r²SCAN+rVV10 run on unsupported (100) nanosheet comprising 6 cationic layers of antipolar Pbca-ZrO2, indexed on a 10.1 × 5.3 × 5.1 Å cell, with 1 HF taken up on each face per 27 Å² cell (remark: not checked against measurements; the bare film is only metastable; sensitive to the arrangement of H) finished: ΔIP vs. bare film (bulk VBM reference, mean of both surfaces) = 0.55 eV
r²SCAN+rVV10 run on free-standing (011) slab of polar orthorhombic (Pca21) HfO2 with 8 cation layers, polar axis c, with 3 NH3 taken up on each face per 37 Å² cell (remark: not checked against measurements; the bare film is only metastable; it may have no barrier to the lower form; some molecules are loosely bound and turn easily; sensitive to the arrangement of H; only metastable) finished: ΔIP vs. bare film (bulk VBM reference, mean of both surfaces) = -1.07 eV
one-shot HSE06 on r²SCAN+rVV10 orbitals and geometries run on 6-cation-layer brookite TiO2(010) slab in vacuum, indexed on a 9.2 × 5.4 × 5.1 Å cell, with 2 HF taken up on each face per 47 Å² cell (remark: not checked against measurements; sensitive to the arrangement of H) finished: ΔIP vs. bare film (bulk VBM reference, mean of both surfaces) = 0.64 eV